Compound & Case & Functional & Remark & Ga 2p3/2 core ionization energy (relative to the vacuum level of the surface with no adsorbate, calibrated using one experimental peak) [eV] \\
\hline
β-Ga$_{2}$O$_{3}$(010), fluorinated to 2.9 nm⁻² terminal and 8.7 nm⁻² bridging F & surface Ga atom (bonded to 2 O and 2 F, and to 2 Cl of the adsorbate; 0.9 Å below the adsorbate-free surface's top heavy atom) beside reacted HfCl4 (split into Cl3Hf (on F and Ga) and Cl (on Ga)), coverage 0.73 per nm² & HSE06 ΔSCF on r2SCAN+rVV10 geometries & its lab check passed, but had no case like this; the surface is metastable, as it has a lower form; its calibration, in a metal, may not carry over; other products may be lower & 1125.60 \\